Simulation summary

Pb<sub>4</sub>Nb<sub>2</sub>C<sub>3</sub>Ge<sub>3</sub> [P3m1] / DFT-LDA (remark: doubtful: it includes the strain energy of another functional's geometry) / ΔH<sub>f</sub> 0.74 eV atom⁻¹